DFT results

- MgSn2O3 [Cmc21]: PBE+D3(BJ) lattice parameter along the a axis 3.345 Å, lattice constant b 20.95 Å, c 5.793 Å, ρ 5.067 g/cm^3, average nearest-neighbor distance ⟨dNN⟩ 2.074 Å, mean interlayer distance 10.48 Å
- AlInO3 [Cm, No. 8]: DFT-PBE (remark: doubtful) lattice parameter along the a axis 12.41 Å, lattice parameter β (conventional cell) 97.87 deg, average nearest-neighbor distance around In (CN = 4) 2.109 Å
- GaIn3P4 [Cm, No. 8]: DFT-r2SCAN lattice parameter along the a axis 15.18 Å, lattice constant b 4.083 Å, c 7.080 Å, ρ 4.596 g/cm^3, average nearest-neighbor distance ⟨dNN⟩ 2.461 Å, lattice parameter β (conventional cell) 117.6 deg
- AlTi4GeC2 [P-6m2, No. 187], -1.2% biaxial strain in the (0001) plane, indexed on the ordered cell: DFT-PBE lattice parameter along the a axis 3.041 Å, c 13.45 Å